Computed values

[r2SCAN+rVV10] SiH3(NEt2) adsorbed on bare RuAl(110), associative (non-dissociative) adsorption at 1.00 nm⁻² (remark: at best metastable, as a reacted form is lower in r2SCAN+rVV10): deformation energy of the surface = 0.02 eV, deformation energy of the adsorbate = 0.18 eV, interaction energy of the deformed adsorbate and surface = -1.07 eV, nonlocal dispersion term of the adsorption energy = -0.49 eV
[r2SCAN+rVV10] SOCl2 adsorbed on bare CoSi2(111), ending in a Si-Co-Si trilayer, coverage 0.91 per nm², intact (remark: at best metastable, as a reacted form is lower in r2SCAN+rVV10): deformation energy of the surface = 0.50 eV, deformation energy of the adsorbate = 0.09 eV, interaction energy of the deformed adsorbate and surface = -1.42 eV, nonlocal dispersion term of the adsorption energy = -0.38 eV, zero-point energy change on adsorption = 0.03 eV, highest harmonic wavenumber of the adsorbate = 1219 cm-1
[r2SCAN+rVV10] adsorbed SF6 on the hydroxylated (-111) surface of monoclinic ZrO2, with 4.5 bridging OH groups per nm², associative (non-dissociative) adsorption at 0.75 nm⁻²: deformation energy of the surface = 0.01 eV, deformation energy of the adsorbate = 0.01 eV, interaction energy of the deformed adsorbate and surface = -0.44 eV, nonlocal dispersion term of the adsorption energy = -0.28 eV
[r2SCAN+rVV10] clean β-Mo2N(001) with an adsorbed Cl atom, surface coverage 0.69 /nm² (remark: the surface is metastable, as it has a lower form; a bond of the surface opens): deformation energy of the surface = 0.11 eV, interaction energy of the deformed adsorbate and surface = -4.55 eV, nonlocal dispersion term of the adsorption energy = -0.14 eV, zero-point energy change on adsorption = 0.03 eV, highest harmonic wavenumber of the adsorbate = 275 cm-1
[r2SCAN+rVV10] SiMe3(NMe2) adsorbed on GaN(0001), with OH on three in four of the top Ga atoms and H2O on the rest, associative (non-dissociative) adsorption at 0.95 nm⁻² (remark: the slab has an unscreened polarization field; the surface is metastable, as it has a lower form; at best metastable, as a reacted form is lower in r2SCAN+rVV10): deformation energy of the surface = 0.13 eV, deformation energy of the adsorbate = 0.03 eV, interaction energy of the deformed adsorbate and surface = -0.82 eV, nonlocal dispersion term of the adsorption energy = -0.40 eV
[r2SCAN+rVV10] Ta(NMe2)5 adsorbed on Si(111), with one CH3 on each top Si atom, coverage 0.87 per nm², intact: deformation energy of the surface = 0.00 eV, deformation energy of the adsorbate = 0.06 eV, interaction energy of the deformed adsorbate and surface = -0.64 eV, nonlocal dispersion term of the adsorption energy = -0.53 eV
[r2SCAN+rVV10] HBr adsorbed on amorphous Al2O3 with 7.2 F per nm², coverage 0.90 per nm², intact (remark: one small patch, and a learned potential made the glass; the surface is metastable, as it has a lower form; a bond of the surface opens): deformation energy of the surface = 0.52 eV, deformation energy of the adsorbate = 0.06 eV, interaction energy of the deformed adsorbate and surface = -1.22 eV, nonlocal dispersion term of the adsorption energy = -0.13 eV, zero-point energy change on adsorption = 0.05 eV, highest harmonic wavenumber of the adsorbate = 1849 cm-1
[r2SCAN+rVV10] InI3 on clean Cu(111), associative (non-dissociative) adsorption at 1.14 nm⁻² (remark: partly dissociated, with a bond stretched by over 18%; at best metastable, as a reacted form is lower in r2SCAN+rVV10): deformation energy of the surface = 0.05 eV, deformation energy of the adsorbate = 3.00 eV, interaction energy of the deformed adsorbate and surface = -6.43 eV, nonlocal dispersion term of the adsorption energy = -0.81 eV, zero-point energy change on adsorption = 0.00 eV, highest harmonic wavenumber of the adsorbate = 106 cm-1
[r2SCAN+rVV10] Mo(NMe2)4 adsorbed on α-cristobalite SiO2(101) with 2.4 OSiMe3 and 2.4 OH per nm², associative (non-dissociative) adsorption at 0.61 nm⁻² (remark: one of several forms of this termination): deformation energy of the surface = 0.06 eV, deformation energy of the adsorbate = 0.08 eV, interaction energy of the deformed adsorbate and surface = -0.75 eV, nonlocal dispersion term of the adsorption energy = -0.58 eV
[r2SCAN+rVV10] SiMe3(NMe2) adsorbed on bare Ir(111), coverage 0.98 per nm², intact: deformation energy of the surface = 0.20 eV, deformation energy of the adsorbate = 0.41 eV, interaction energy of the deformed adsorbate and surface = -2.02 eV, nonlocal dispersion term of the adsorption energy = -0.80 eV
[r2SCAN+rVV10] acetylacetone (enol) adsorbed on β-Si3N4(0001) with 6.0 OH and 6.0 NH per nm², associative (non-dissociative) adsorption at 0.67 nm⁻² (remark: the surface is metastable, as it has a lower form): deformation energy of the surface = 0.20 eV, deformation energy of the adsorbate = 0.05 eV, interaction energy of the deformed adsorbate and surface = -1.05 eV, nonlocal dispersion term of the adsorption energy = -0.32 eV
[r2SCAN+rVV10] AlMeCl2 adsorbed on fluorinated monoclinic HfO2(-111), with 18.3 F per nm², associative (non-dissociative) adsorption at 0.76 nm⁻² (remark: the surface is metastable, as it has a lower form; a bond of the surface opens): deformation energy of the surface = 1.67 eV, deformation energy of the adsorbate = 0.78 eV, interaction energy of the deformed adsorbate and surface = -3.98 eV, nonlocal dispersion term of the adsorption energy = -0.29 eV
[r2SCAN+rVV10] HfCl4 adsorbed on bare W(110), coverage 0.88 per nm², intact: deformation energy of the surface = 0.28 eV, deformation energy of the adsorbate = 2.91 eV, interaction energy of the deformed adsorbate and surface = -6.28 eV, nonlocal dispersion term of the adsorption energy = -0.75 eV, zero-point energy change on adsorption = 0.02 eV, highest harmonic wavenumber of the adsorbate = 353 cm-1
[r2SCAN+rVV10] EtSH adsorbed on θ-TaN(0001), with a full layer of NH in the places of the next N, associative (non-dissociative) adsorption at 1.12 nm⁻² (remark: an idealized termination): deformation energy of the surface = 0.03 eV, deformation energy of the adsorbate = 0.01 eV, interaction energy of the deformed adsorbate and surface = -0.47 eV, nonlocal dispersion term of the adsorption energy = -0.29 eV
[r2SCAN+rVV10] SiMe2(NMe2)2 adsorbed on TiN(111), with a full layer of O in the places of the next N, and H on one O in three, coverage 1.08 per nm², intact (remark: an idealized termination; at best metastable, as a reacted form is lower in r2SCAN+rVV10): deformation energy of the surface = 0.27 eV, deformation energy of the adsorbate = 0.18 eV, interaction energy of the deformed adsorbate and surface = -1.63 eV, nonlocal dispersion term of the adsorption energy = -0.61 eV
[r2SCAN+rVV10] GaEt3 adsorbed on bare Co(0001), associative (non-dissociative) adsorption at 1.19 nm⁻² (remark: at best metastable, as a reacted form is lower in r2SCAN+rVV10): deformation energy of the surface = 0.19 eV, deformation energy of the adsorbate = 0.76 eV, interaction energy of the deformed adsorbate and surface = -2.54 eV, nonlocal dispersion term of the adsorption energy = -0.81 eV
[r2SCAN+rVV10] W(CO)6 on clean Mo(110), associative (non-dissociative) adsorption at 0.89 nm⁻² (remark: partly dissociated, with a bond stretched by over 18%): deformation energy of the surface = 0.77 eV, deformation energy of the adsorbate = 6.44 eV, interaction energy of the deformed adsorbate and surface = -12.52 eV, nonlocal dispersion term of the adsorption energy = -1.04 eV
[r2SCAN+rVV10] RuCp2 adsorbed on fluorinated anatase TiO2(101), with 5.2 terminal F and 5.2 bridging F per nm², associative (non-dissociative) adsorption at 0.86 nm⁻² (remark: the gap nearly closes, so it's sensitive to the cell and method): deformation energy of the surface = 0.18 eV, deformation energy of the adsorbate = 0.01 eV, interaction energy of the deformed adsorbate and surface = -1.11 eV, nonlocal dispersion term of the adsorption energy = -0.41 eV
[r2SCAN+rVV10] W(NtBu)2(NMe2)2 adsorbed on a free monolayer of MoS2, associative (non-dissociative) adsorption at 0.72 nm⁻²: deformation energy of the surface = 0.00 eV, deformation energy of the adsorbate = 0.01 eV, interaction energy of the deformed adsorbate and surface = -0.82 eV, nonlocal dispersion term of the adsorption energy = -0.71 eV
[r2SCAN+rVV10] MeSH adsorbed on Ru(0001), with a full layer of H in fcc hollows, associative (non-dissociative) adsorption at 0.99 nm⁻²: deformation energy of the surface = 0.20 eV, deformation energy of the adsorbate = 0.01 eV, interaction energy of the deformed adsorbate and surface = -0.61 eV, nonlocal dispersion term of the adsorption energy = -0.31 eV, zero-point energy change on adsorption = 0.05 eV, highest harmonic wavenumber of the adsorbate = 3142 cm-1
[r2SCAN+rVV10] octafluorocyclobutane adsorbed on Si0.5Ge0.5(100), with OH on each dimer's Si and H on its Ge, on alternate sides of the row, associative (non-dissociative) adsorption at 0.82 nm⁻² (remark: one random arrangement of the alloy): deformation energy of the surface = 0.04 eV, deformation energy of the adsorbate = 0.01 eV, interaction energy of the deformed adsorbate and surface = -0.50 eV, nonlocal dispersion term of the adsorption energy = -0.31 eV
[r2SCAN+rVV10] CHF3 on AlN(0001) with the top Al atoms 75% NH2- and 25% NH3-covered, associative (non-dissociative) adsorption at 1.00 nm⁻² (remark: the slab has an unscreened polarization field): deformation energy of the surface = 0.01 eV, deformation energy of the adsorbate = 0.00 eV, interaction energy of the deformed adsorbate and surface = -0.28 eV, nonlocal dispersion term of the adsorption energy = -0.13 eV, zero-point energy change on adsorption = 0.01 eV, highest harmonic wavenumber of the adsorbate = 3073 cm-1
[r2SCAN+rVV10] Zr(NMe2)4 adsorbed on bare Ta(110), associative (non-dissociative) adsorption at 0.81 nm⁻²: deformation energy of the surface = 0.76 eV, deformation energy of the adsorbate = 1.62 eV, interaction energy of the deformed adsorbate and surface = -6.05 eV, nonlocal dispersion term of the adsorption energy = -1.25 eV
[r2SCAN+rVV10] SiH3(NMe2) adsorbed on a free monolayer of WSe2, coverage 0.66 per nm², intact: deformation energy of the surface = 0.00 eV, deformation energy of the adsorbate = 0.01 eV, interaction energy of the deformed adsorbate and surface = -0.45 eV, nonlocal dispersion term of the adsorption energy = -0.32 eV